Calculated properties

r²SCAN+rVV10//rev-vdW-DF2 predicts that SiHN(CH3)2* → SiN(CH3)2* + H* on the Sc/Si-terminated ScSi(010) surface (lattice constants c < a < b) (remark: the same calculation in rev-vdW-DF2 missed its lab check) has an ETS − EIS, with the adsorbed reactant as initial state of 0.49 eV. HSE06 on r²SCAN geometries gives an O atom (of a hydroxyl; neighbours In at 2.16 Å (which has 6 O), In at 2.27 Å (6 O), In at 2.32 Å (6 O); H at 0.991 Å; 0.99 Å from the defect) at interstitial H (charge -1; as a hydroxyl; nearest metals In at 2.5 Å, In at 2.7 Å, In at 2.7 Å, In at 2.7 Å and In at 2.8 Å) in amorphous In-Ga oxide (In:Ga = 2:1) (remark: such values missed their lab check; a learned potential made the glass; metals trap two of the electrons, and in HSE06 such forms are almost never as stable as charge +1; includes a lasting rearrangement of the glass) a ¹⁷O C_Q of -4.31 MHz and a η (EFG) of 0.64. transition-state theory on PBEsol predicts that an isolated Au adatom on monolayer WS2 under 3% biaxial tensile strain (remark: the same calculation in r2SCAN+rVV10 missed its lab check on barriers; the prefactor is assumed, and may be tenfold off; only a scale, as the barrier is under 3 kT) has a site-to-site jump frequency per path along the easiest direction at 25 °C of 4e+12 s⁻¹, a site-to-site jump frequency per path along the easiest direction at 100 °C of 5.5e+12 s⁻¹, a site-to-site jump frequency per path along the easiest direction at 250 °C of 8.5e+12 s⁻¹ and a site-to-site jump frequency per path along the easiest direction at 400 °C of 1.2e+13 s⁻¹. B3LYP-D4/C-PCM predicts that the third transition state in the aqueous cleavage of the Si-O bond of Si(OSiH3)2(O⁻)-OSiH3 (a cluster model of SiO2 in an alkali) by water (helped by H3PO4) (3 further explicit waters, etchant at 1 mol/L, associative path; at this point: H transfer) has a Si–O(leaving group) distance of 1.867 Å and an imag. freq. (abs. value) of 598 cm^-1. r2SCAN meta-GGA gives a complex of one oxygen vacancy and 2 hydrogen atoms near the interface of HfO2 on GaN(0001) (0.8 Å from the Ga-face GaN (0001) interface (interface 1) into the amorphous HfO2) (remark: one site in one model; includes a wider rearrangement of the stack; not checked against measurements) a total energy gain from adding 2 free H atoms, charge state 0 throughout of 4.99 eV and a binding energy w.r.t. 2 gas-phase H atoms (positive when bound), Fermi level at the conduction band edge of GaN of 4.99 eV. r²SCAN on r²SCAN+rVV10 geometries predicts that an Al atom (in AlHO; bonded to O, and to 3 O of the surface) of the adsorbed product of the step (O)2AlCl* + H2O → (O)2Al(OH)* + HCl (earlier: AlCl3 monomer binds at O-H and loses Cl as HCl, then the grafted group loses Cl as HCl to another O-H) on hydroxylated α-Al2O3(0001) (15.3 bridging OH/nm²) (areal coverage of 0.73 per square nanometer) (remark: the product may have lower forms) has an Al Bader charge (ground state) of 2.48 e, a Bader charge on Al in the core-hole state, including the charge of the hole of 2.98 e and a Bader electrons gained by the adsorbate upon core-hole creation (overestimates the charge transfer) of 0.37. ωB97X-D3(BJ) predicts that the initial complex formed between SnCl2 and SiF2 in the gas phase en route to the insertion product Sn(SiClF2)Cl (spin multiplicity 1) has a molar entropy at 298 K and 1 bar referenced to the isolated reactants of -154.9 J/(mol K), a d(Sn–F) of the additional bond between the reactants of 2.30 Å, a Mayer bond order of the additional Sn–F bond between the two reactants of 0.24 and a Σq_Hirshfeld (atoms of reactant 1) of 0.10 e. RPBE ΔSCF on r²SCAN+rVV10 geometries gives an Al atom (bonded to C and 2 Cl, and to 3 Ru of the surface) of intact adsorbed AlMeCl2 on Ru(0001) (clean surface) (areal coverage of 0.99 per square nanometer) (remark: its lab check passed, but had no case like this; its calibration, in a metal, may not carry over; at best metastable, as a reacted form is lower) an Al 2p3/2 core-level binding energy relative to EF (calibrated against one experimental peak) of 73.07 eV.